Within PBEsol on HSE06 geometries, a regular Si-Si bond with added 2 H (charge 0; 1.3 Å into the Si from the interface; nearest its centre are Si at 1.2 Å, H at 1.3 Å and O at 2.0 Å) in a stack of SiO2/Si(001) structure after nitridation (remark: atoms' shifts narrowly missed their lab check; one small model of the interface) is found to have a defect-induced initial-state Si 2p core-level shift for one atom 3.1 Å from the defect center of 0.02 eV, a defect-induced initial-state Si 2p core-level shift for one atom 3.4 Å from the defect center of 0.08 eV, a defect-induced initial-state N 1s core-level shift for one atom 3.7 Å from the defect center of -0.10 eV, a mean initial-state Si 2p core-electron binding energy shift (ΔCEBE) induced by the defect on 2 atoms lying 3.8 Å from its centre of -0.01 eV, a defect-induced initial-state Si 2p core-level shift for one atom 3.9 Å from the defect center of 0.05 eV and a mean initial-state Si 2p core-electron binding energy shift (ΔCEBE) induced by the defect on 2 atoms lying 4.2 Å from its centre of -0.07 eV.